With mBJ, we obtain for SrHOF [P63mc] (+4.5% shear strain between [1-100] and [11-20]) an electron effective mass m* of 0.61 m_e. Calculations on monoclinic CrMn$_2$I$_6$ [C2/m] with vdW-DF yield a total magnetic moment per atom of 1.6 μ_B/atom. Calculations on rhombohedral Ca$_4$MgIn$_3$ [R$\bar{3}$m] with r2SCAN yield a formation energy per atom of -0.5 eV atom⁻¹. Calculations on LiIO3 [P63] (+2% uniaxial strain along [0001]) with HSE06@PBE yield a computed min. direct gap of 4.954 eV. Calculations on Al2CoCu2 [I4/mmm] with MS-PBEl yield a N(E) within ~0.2 eV of E$_F$ of 0.266 states/eV per atom, a spin polarization near the Fermi level of 24.04 % and a largest local spin magnetic moment μ$_{spin}$ of 0.653 μB. With OFR2, we obtain for orthorhombic V$_2$CrSi$_6$ [C222] (remark: doubtful: it includes the strain energy of another functional's geometry) a formation energy per atom of -0.4 eV atom⁻¹. Calculations on tetragonal Sr$_2$ZrPt$_3$Sb$_4$ [P$\bar{4}$m2] ((001) biaxial strain, ε = -2.4%) with HSE06 yield a computed E$_g$ of 0.0 eV. With HSE06, we obtain for trigonal KYFeCl$_6$ [P312] (remark: doubtful: the run may have ended in a false, metastable or unconverged electronic or spin state) a computed E$_g$ of 1.2 eV. With WC, we obtain for hexagonal AgCuIn [P$\bar{6}$m2] (remark: doubtful: it includes the strain energy of another functional's geometry) a formation energy per atom of 0.1 eV atom⁻¹. Calculations on epsilon-MoO$_3$ ((001) biaxial strain, ε = -1%) with r²SCAN+rVV10 yield a median optical excitation energy of 5.895 eV, an E$_{strained}$ − E$_{unstrained}$ of 2.076 meV/atom and an average in-plane normal stress (+ tensile, − compressive) of -2.659 GPa. Calculations on InBPSb [P-4m2] with r2SCAN yield a formation energy per atom of 0.2 eV atom⁻¹. With GLLB-SC, we obtain for NaS [Cmce] (+1.5% shear strain between [100] and [010]) a computed E$_g$ of 3.7 eV. With r2SCAN, we obtain for orthorhombic Ag$_2$HgPbSe$_4$ [Pmn2$_1$] a crystallographic density D$_x$ of 6.725 g cm⁻³, a mean nearest-neighbour distance of 2.635 angstrom, a cell length a of 8.634 angstrom, a unit cell dimension b of 7.524 angstrom, a unit cell dimension c of 7.141 angstrom and a ⟨d⟩ from the Pb site to its 4 NNs of 2.683 angstrom. With PET-OMat-S (machine-learned potential), we obtain for tetragonal PbGe$_3$ [P$\bar{4}$m2] ((110) biaxial strain, ε = -0.5%) a cell volume per atom of 28 Å^3/atom. With r2SCAN, we obtain for orthorhombic NiAg [Pmma] (remark: doubtful) a G$_{VRH}$ of 30.36 GPa, a Young's modulus E in the Hill approximation of 84.84 GPa, a Voigt-Reuss-Hill Poisson ratio ν$_{VRH}$ of 0.397, a longitudinal sound velocity v$_l$ (polycrystalline) of 4.232 km s⁻¹, a polycrystalline transverse sound velocity of 1.747 km s⁻¹ and a θ$_D$ from elastic constants of 244.8 K. Calculations on trigonal CsInBiH [P3m1] with r²SCAN+rVV10 yield an incompressibility of 22 GPa. With mTASK, we obtain for MgMnSe2 [P-4m2] (+2% biaxial strain in the (001) plane) a total magnetic moment per atom of 1.2 μ_B/atom. With r2SCAN, we obtain for TaRu [P4/mmm] a N(E) within ~0.2 eV of E$_F$ of 0.926 states/eV per atom and a mean Fermi speed of 5.090 10⁵ m/s. Calculations on monoclinic ZrNbSe$_4$ [P2/m] (uniaxial strain ε = +1.5% along [001]) with LDA yield a N(E) within ~0.2 eV of E$_F$ of 0.471 states/eV per atom. Calculations on orthorhombic Sr$_2$Ga$_2$Bi [Cmmm] with MACE-MPA-0 (machine-learned potential) yield a lowest zone-center optical phonon frequency (negative if imaginary) of 48.31 1/cm. With PBEsol, we obtain for orthorhombic Ti$_2$BiSb$_3$ [Fmm2] a cell volume per atom of 22 Å^3/atom. Calculations on Ruddlesden–Popper K$_3$Cd$_2$F$_7$ with evGW@r²SCAN yield a computed E$_g$ of 8.0 eV. With r2SCAN, we obtain for a free-standing 2D crystal of Sn$_4$Se$_3$Te$_5$ a N(E) within ~0.2 eV of E$_F$ of 0.202 states/eV per atom. Calculations on rhombohedral BaLaNO [R3m] with mTASK yield a computed min. direct gap of 2.204 eV.